scandium monosilicide [Cmcm], Sc(i) center by r²SCAN (remark: not checked against measurements; uses lower magnetic states in which it wasn't relaxed) → saddle-point volume minus initial-state volume for a jump along b 9.5 Å3, Vineyard prefactor for migration along b 21 THz, absolute value of the imaginary vibrational frequency of the transition state for the hop along b 2.7 THz
Ni2Al3 [P-3m1], v(Al) center by r²SCAN (remark: not checked against measurements) → saddle-point volume minus initial-state volume for a jump along c 1.9 Å3, ν* (Vineyard), ∥ c 12 THz, absolute value of the imaginary vibrational frequency at the transition state for the jump along the c axis 4.2 THz
CaSi2 [R-3m], interstitial Ca by r²SCAN (remark: not checked against measurements; a lower path may exist) → saddle-point volume minus initial-state volume for a jump along c 27.9 Å3, ν* (Vineyard), ∥ c 40 THz, absolute value of the imaginary vibrational frequency at the transition state for the jump along the c axis 0.8 THz
Mo3Al [Pm-3n], Al(i) center by r²SCAN (remark: not checked against measurements) → volume of migration -0.4 Å3, ν_0 (Vineyard) 0.33 THz, imaginary mode frequency at the transition state (absolute value) 0.9 THz